Compound  Case  Functional  Isotropic ⁹Be hyperfine coupling a [MHz]  Axial ⁹Be hyperfine coupling b (A∥ = a + 2b) [MHz]  Quadrupole coupling eQVzz/h of ⁹Be [MHz]  Net spin on the atom (in its Voronoi cell) [electrons]
wurtzite GaN  Zn_Ga–Be_Ga complex, charge -1, spin 1/2, about C1 symmetry, nucleus: Be with 4 N at 1.80 to 1.83 Å, part of the defect, 1.81 Å from the atom with the most spin  r2SCAN on HSE06 geometries  4.26  -0.80  0.25  -0.005
diamond (C)  Be_C–Be_C complex, charge +1, spin 1/2, about Cs symmetry, nucleus: Be with 3 C at 1.80 to 1.86 Å and 1 Be at 1.84 Å, part of the defect, 1.8 Å from the atom with the most spin  DD-PBE0 on HSE06 geometries  6.54  -1.90  0.31  0.073